We ran PBE+D3(BJ) on tin disulfide (SnS$_{2}$) (P4$_{2}$/mnm, tetragonal) and found that its volume is 23 Å³ per atom.
We ran vdW-DF-cx on thiospinel CuS$_{4}$V$_{2}$ (at p = 1.5 GPa) and found that its density of states within about 0.4 eV of the Fermi level is 0.828 states/eV per atom, its spin polarisation near the Fermi level is 59.98 % and its largest spin moment on one atom is 1.289 μB.
We ran Stillinger-Weber (force field) on ordered ZnSe$_{0.5}$Te$_{0.5}$ (R3m, rhombohedral) ([0001] axis strained by +3%, remaining dimensions unchanged) and found that its energy relative to the unstrained cell is 8.337 meV/atom and its uniaxial stress, positive in tension is 3.413 GPa.
When CoFe$_{2}$Ni (P3m1, trigonal) is calculated with BLYP, the theoretical band gap is 0.0 eV.
When CsGaBrF2 (Imm2) is calculated with PBE (remark: without LO-TO splitting), the highest zone-center phonon frequency is 581 cm⁻¹.
Experiment gives ZnS (P63mc) a band gap of 3.91 eV (2H, 2 K, gap at Gamma). We ran HSE06@PBE on wurtzite ZnS (P63mc) and found that its theoretical smallest direct gap is 3.465 eV.
When ordered SrZr$_{0.5}$Ti$_{0.5}$O$_{3}$ (P4/mmm, tetragonal) is calculated with r²SCAN (remark: doubtful), the mean electron effective mass is 0.73 electron masses.
When a sheet of CuCl is calculated with LDA, the theoretical band gap is 1.8 eV.